Computed values

We ran r²SCAN on Zr5Al13Ge2 (space group I4/m) and found that its shear modulus of elasticity is 94 GPa and its modulus of elasticity is 220 GPa.
We ran HSE on ZnBeO2 (space group Pca21) and found that its calculated VBM–CBM gap is 4.7 eV.
When the Rb4Mg4RhBi3 (001) surface (space group C2/m) is calculated with r²SCAN (remark: on (001), C next to Rh, H to Rb and Rh), the E_a(CH4(g) dissociative adsorption, r2SCAN) is 0.70 eV, the r²SCAN barrier height ΔE‡ for dissociating adsorbed CH4 is 0.78 eV and the CH4 dissociation TS energy (r2SCAN) is 0.70 eV.
We ran r2SCANh on Lu15CoTi8O40 (space group P1) (spin-restricted) and found that its calculated VBM–CBM gap is 3.2 eV.